Bi$_4$CoRh$_3$Te$_4$ (R3, rhombohedral) by r2SCAN+rVV10 -> magnetic moment 0.00 Bohr magnetons per atom
Mn$_2$PtO$_6$ (P2$_1$2$_1$2, orthorhombic) by r2SCAN+U -> magnetic moment 0.00 Bohr magnetons per atom
TlLaHg$_6$Ti$_8$O$_{24}$ (Pm-3, cubic) by r2SCAN+rVV10 -> magnetic moment 0.00 Bohr magnetons per atom
GeSi$_2$H$_4$ (P2$_1$/c, monoclinic) by r²SCAN -> magnetic moment 0.00 Bohr magnetons per atom